{"compound": "CaMgMn2O4", "space_group": "R-3m", "method": "DFT (r2SCAN)", "G [GPa]": 72, "E-modulus [GPa]": 186}